Simulation summary

[r2SCAN] a Ga dangling bond (backed by three N) near the interface of SiO2 on GaN(1-100), 0.6 Å into the GaN from interface 1 (remark: one site in one model; one charge is only metastable; the same calculation in HSE06 failed its lab check on Si and SiC): ε(0/-1) − E_VBM, GaN = 3.12 eV
[HISS] O interstitial near the Al₂O₃/GaN(0001) interface, 3.1 Å into the amorphous Al2O3 from interface 1, the Ga face, (0001), of GaN against Al2O3, bonded to 2 Al + 1 O at charge 0, bonded to 3 Al at charge -2 (remark: one site in one model; a metastable level in HSE06; the same calculation in HSE06 missed its lab check): ε(0/-1) − E_VBM, GaN = 1.79 eV, ε(-1/-2) − E_VBM, GaN = 1.01 eV